Compound	Symmetry	Functional	Remark	DOS within ~0.2 eV of EF [states/eV per atom]
tetragonal NaAu5Zn	I-4m2, No. 119	r2SCAN+rVV10	doubtful: the k-mesh, or the interpolation on it, may be too coarse	0.193